Calculated properties

Formula; Case; Theory; Remark; Lowest Hirshfeld spin population on one Cl atom; Highest Hirshfeld spin population on one Cl atom
gaseous WOCl4(PMe3)⁺; doublet, in loosely held pieces, cation of: tetrachlorooxo(trimethylphosphine)tungsten; ωB97X-D3(BJ); -; 0.01; 0.04
gaseous RuFCl3⁻; quartet, anion of: trichlorofluororuthenium; ωB97X-D3(BJ); -; 0.13; 0.14
gaseous Ti(CH2SiMe3)Cl3⁻; doublet, anion of: trichloro(trimethylsilylmethyl)titanium; ωB97X-D3(BJ); -; 0.02; 0.03
gaseous RuHCl3⁺; doublet, rearranged, cation of: trichlorohydridoruthenium; ωB97X-D3(BJ); a ground state's spin is unsure; 0.00; 0.09
gaseous Si(CH2SiMe3)Cl3⁺; doublet, cation of: trichloro(trimethylsilylmethyl)silane; ωB97X-D3(BJ); -; 0.00; 0.01
gaseous Ge(CH2SiMe3)Cl3⁻; doublet, anion of: trichloro(trimethylsilylmethyl)germane; ωB97X-D3(BJ); -; 0.08; 0.19
gaseous TaH2Cl3⁻; doublet, anion of: trichlorodihydridotantalum; ωB97X-D3(BJ); -; 0.01; 0.08
gaseous RuMeCl3⁺; doublet, cation of: trichloro(methyl)ruthenium; ωB97X-D3(BJ); -; 0.07; 0.15
gaseous [(TaCl5)2]⁻; doublet, anion of: tantalum pentachloride dimer; ωB97X-D3(BJ); -; 0.00; 0.08
gaseous Zr(SiMe3)Cl3⁻; doublet, anion of: trichloro(trimethylsilyl)zirconium; ωB97X-D3(BJ); -; 0.03; 0.06
gaseous TiPhCl3⁻; doublet, anion of: trichloro(phenyl)titanium; ωB97X-D3(BJ); -; 0.01; 0.03
gaseous OsOCl4⁻; doublet, anion of: tetrachlorooxoosmium; ωB97X-D3(BJ); -; 0.00; 0.04
gaseous WOCl4(SMe2)⁺; doublet, in loosely held pieces, cation of: tetrachloro(dimethyl sulfide)oxotungsten; ωB97X-D3(BJ); DFT may falsely share the charge between the ion's pieces; 0.00; 0.16
gaseous IrFCl2; name: dichlorofluoroiridium; ωB97X-D3(BJ); -; 0.12; 0.26
gaseous Si(nPr)Cl3⁻; doublet, anion of: trichloro(propyl)silane; ωB97X-D3(BJ); -; 0.05; 0.17
gaseous [(InCl3)2]⁻; doublet, anion of: indium trichloride dimer; ωB97X-D3(BJ); -; 0.00; 0.14
gaseous Ti(GeH3)Cl3⁻; doublet, anion of: trichloro(germyl)titanium; ωB97X-D3(BJ); -; 0.01; 0.03
gaseous NbF2Cl3⁻; doublet, anion of: trichlorodifluoroniobium; ωB97X-D3(BJ); -; 0.06; 0.07
gaseous GePhCl3⁻; doublet, anion of: trichloro(phenyl)germane; ωB97X-D3(BJ); -; 0.06; 0.20
gaseous MoH2Cl3; name: trichlorodihydridomolybdenum; ωB97X-D3(BJ); -; 0.00; 0.08
gaseous NbEtCl4⁻; doublet, anion of: tetrachloro(ethyl)niobium; ωB97X-D3(BJ); -; 0.00; 0.06
gaseous W(vinyl)Cl5⁻; doublet, anion of: pentachloro(vinyl)tungsten; ωB97X-D3(BJ); -; -0.01; 0.07
gaseous WSCl3; name: trichlorosulfidotungsten; ωB97X-D3(BJ); -; 0.03; 0.10
gaseous Si(CH2tBu)Cl3⁻; doublet, anion of: trichloro(neopentyl)silane; ωB97X-D3(BJ); -; 0.04; 0.17